{"formula": "substrate-free HfO2 film 2 cation layers thick, cut parallel to the (211) plane of the antipolar Pbca crystal", "case": "orientation given in the axes of a 10.0 × 5.2 × 5.0 Å cell, both faces clean", "xc": "r²SCAN+rVV10", "remark": "not checked against measurements", "mean cation–anion bond length in cation layer 1 (numbered from the surface, average of the two faces) [Å]": 2.106}
{"formula": "a free-standing (111) film of 4 cation layers cut from polar orthorhombic (Pca21) Hf0.5Zr0.5O2", "case": "polar axis c, Hf and Zr in alternate planes, with 1 × (OH⁻ added on the positive face and H⁺ added on the negative face) per 45 Å² cell", "xc": "r²SCAN+rVV10", "remark": "not checked against measurements", "average bond length d_avg in cation layer 1 counted from the face on the positive side of the polarization [Å]": 2.141, "average bond length d_avg in cation layer 2 counted from the face on the positive side of the polarization [Å]": 2.138, "average bond length d_avg in cation layer 3 counted from the face on the positive side of the polarization [Å]": 2.140, "average bond length d_avg in cation layer 4 counted from the face on the positive side of the polarization [Å]": 2.119}